DFT results

Q: What does r²SCAN give for TiAlSi2C3N in P3m1?
A: The net magnetic moment μ is 0.00 Bohr magnetons per atom.

Task: estimate the r2SCAN+rVV10 result for Cu(C10H10N4)(NO3)2 in P-1 (remark: the magnetic order is undecided).
Answer: net magnetic moment μ 0.03 Bohr magnetons per atom

Task: estimate the r²SCAN result for MgB2C2 in Cmce.
Answer: net magnetic moment μ 0.00 Bohr magnetons per atom

Q: What does r²SCAN give for the ruthenium tungsten oxide Ru2WO6 in I4_1/amd?
A: The net magnetic moment μ is 0.00 Bohr magnetons per atom.